Simulation summary

Q: What does r²SCAN+rVV10 give for the (0001) face of Ce$_{2}$CsN$_{3}$ in P$\bar{3}$m1, #164?
A: The surface energy σ is 0.51 J m⁻².

Q: What does DFT (r2SCAN) give for the (100) face of GaAcSi in P2$_{1}$3, #198?
A: The surface energy σ is 0.91 J m⁻².

Q: What does DFT (r2SCAN) give for the (10$\bar{1}$1) face of Ru$_{3}$ThB$_{2}$ in P6/mmm, #191?
A: The surface energy σ is 2.13 J m⁻².

Q: What does DFT (r2SCAN) give for the (001) surface of Nb3Ru2CuSn3 in Cc (remark: may be polar)?
A: The surface energy σ is 1.86 J m⁻².

Task: estimate the DFT (r2SCAN) result for the (001) face of Au$_{2}$Ac$_{3}$Si$_{2}$ in Immm, #71.
Answer: surface energy σ 0.48 J m⁻²

Task: estimate the r²SCAN+rVV10 result for the (100) face of inverse perovskite Ba$_{3}$SiO.
Answer: surface energy σ 0.58 J m⁻²

Q: What does DFT (r2SCAN) give for the (110) face of ZnCuPt$_{2}$ in P4/mmm, #123?
A: The surface energy σ is 1.84 J m⁻².

Q: What does DFT (r2SCAN) give for the (112) face of Sn$_{2}$CuIrTi$_{2}$ in I$\bar{4}$2d, #122?
A: The surface energy σ is 1.66 J m⁻².

Task: estimate the r²SCAN+rVV10 result for the (110) face of BiAuRa in I4$_{1}$md, #109.
Answer: surface energy σ 0.54 J m⁻²

Q: What does DFT-PBE give for the (001) face of Pt$_{2}$B$_{2}$O in I4/mmm, #139?
A: The surface energy σ is 1.31 J m⁻².

Task: estimate the r²SCAN+rVV10 result for the (10$\bar{1}$0) face of hexagonal Sn$_{5}$Ti$_{6}$.
Answer: surface energy σ 1.68 J m⁻²

Q: What does DFT (r2SCAN) give for the (001) face of OsReBaP$_{2}$ in I$\bar{4}$m2, #119 (alternate slab termination)?
A: The surface energy σ is 1.02 J m⁻².

Task: estimate the r²SCAN+rVV10 result for the (11-22) surface of La3TiSb5 in P63/mcm.
Answer: surface energy σ 0.93 J m⁻²

Task: estimate the r²SCAN+rVV10 result for the (101) face of tantalum dioxyfluoride in P4/mmm, #123.
Answer: surface energy σ 0.65 J m⁻²

Task: estimate the DFT (r2SCAN) result for the (120) surface of La3Mg3Ni2Au in Pnma (no spin).
Answer: surface energy σ 0.93 J m⁻²

Q: What does DFT (r2SCAN) give for the (10$\bar{1}$4) face of hR24-tungsten triboride?
A: The surface energy σ is 3.41 J m⁻².